{"formula": "ε-InNi", "sg": "P6/mmm", "xc": "PET-OMat-S (machine-learned potential)", "lowest optical phonon at the zone centre (negative if imaginary) [cm⁻¹]": 72.45}
{"formula": "orthorhombic Ag3W", "sg": "Pmmm", "xc": "PET-OMAD-S (machine-learned potential)", "lowest optical phonon at the zone centre (negative if imaginary) [cm⁻¹]": 56.94}